When rhombohedral BiCa₂At (R-3m) is calculated with r2SCAN+rVV10 shifted to the HSE06 gap, the n_∞ is 2.73, the ε_∞ is 7.47, the refractive index n (λ = 589 nm) is 3.40, the long-wavelength birefringence is 0.039, the birefringence at 589 nm is 0.115 and the threshold energy for direct absorption of 1 per micrometer is 1.49 eV. When Rb4Pb9 (P21/m) is calculated with r2SCAN shifted to the HSE06 gap, the n_∞ is 3.91, the ε_∞ is 15.3, the refractive index n (λ = 589 nm) is 4.29, the long-wavelength birefringence is 0.370, the birefringence at 589 nm is 0.614 and the threshold energy for direct absorption of 1 per micrometer is 0.78 eV. We ran r2SCAN+rVV10 shifted to the HSE06 gap on monoclinic NpCu₂Sr₂Se₅ (C2/m) and found that its n_∞ is 2.78, its ε_∞ is 7.75, its refractive index n (λ = 589 nm) is 2.74, its long-wavelength birefringence is 0.300, its birefringence at 589 nm is 0.349 and its threshold energy for direct absorption of 1 per micrometer is 1.41 eV. We ran r2SCAN shifted to the HSE06 gap on trigonal V₂BiCs₃O₈ (P-3m1) and found that its n_∞ is 1.96, its ε_∞ is 3.83, its refractive index n (λ = 589 nm) is 2.02, its long-wavelength birefringence is 0.005, its birefringence at 589 nm is 0.012 and its Abbe no. is 23. When orthorhombic SnMnZnO₄ (Imma) is calculated with r2SCAN+U shifted to the HSE06 gap, the n_∞ is 1.98, the ε_∞ is 3.92, the refractive index n (λ = 589 nm) is 2.03, the long-wavelength birefringence is 0.039, the birefringence at 589 nm is 0.053 and the threshold energy for direct absorption of 1 per micrometer is 2.47 eV. In experiments on GeSe (Pnma), the refractive index is 4.25 (at 589 nm). We ran r2SCAN+rVV10 shifted to the HSE06 gap on rhombohedral germanium monoselenide (R-3m) and found that its n_∞ is 4.18, its ε_∞ is 17.4, its refractive index n (λ = 589 nm) is 4.24, its long-wavelength birefringence is 0.829, its birefringence at 589 nm is 0.262 and its threshold energy for direct absorption of 1 per micrometer is 0.73 eV. When triclinic AgSe (P-1) is calculated with r2SCAN shifted to the HSE06 gap, the n_∞ is 3.37, the ε_∞ is 11.3, the refractive index n (λ = 589 nm) is 3.56, the long-wavelength birefringence is 0.939, the birefringence at 589 nm is 1.669 and the threshold energy for direct absorption of 1 per micrometer is 0.86 eV. We ran r2SCAN shifted to the HSE06 gap + spin-orbit coupling on orthorhombic AlPoCl (Pnnm) and found that its n_∞ is 2.40, its ε_∞ is 5.78, its refractive index n (λ = 589 nm) is 2.64, its long-wavelength birefringence is 0.350, its birefringence at 589 nm is 0.588 and its threshold energy for direct absorption of 1 per micrometer is 2.46 eV. When monoclinic Sc₂BiTl₃Se₆ (C2/m) is calculated with r2SCAN+rVV10 shifted to the HSE06 gap, the n_∞ is 3.22, the ε_∞ is 10.3, the refractive index n (λ = 589 nm) is 3.92, the long-wavelength birefringence is 0.105, the birefringence at 589 nm is 0.191 and the threshold energy for direct absorption of 1 per micrometer is 2.03 eV. We ran r2SCAN shifted to the HSE06 gap on monoclinic K₂OHCl (P2₁/m) and found that its n_∞ is 1.52, its ε_∞ is 2.31, its refractive index n (λ = 589 nm) is 1.53, its long-wavelength birefringence is 0.009, its birefringence at 589 nm is 0.008 and its Abbe no. is 53. We ran r2SCAN+rVV10 shifted to the HSE06 gap on orthorhombic MnRb₂SiS₄ (Fddd) and found that its n_∞ is 1.92, its ε_∞ is 3.68, its refractive index n (λ = 589 nm) is 1.97, its long-wavelength birefringence is 0.110, its birefringence at 589 nm is 0.125 and its Abbe no. is 27. When orthorhombic PuMgBa₂S₅ (Cmc2₁) is calculated with r2SCAN+rVV10 shifted to the HSE06 gap, the n_∞ is 2.41, the ε_∞ is 5.79, the refractive index n (λ = 589 nm) is 2.52, the long-wavelength birefringence is 0.224, the birefringence at 589 nm is 0.267 and the threshold energy for direct absorption of 1 per micrometer is 1.68 eV.